Calculated properties

With VASP (PBE+U), we obtain for the Ge impurity in GaN a level above the valence edge of 1.640 eV, a DLTS peak temperature of 1370 K and a radiative electron capture coefficient of 0.164 10⁻¹³ cm³/s.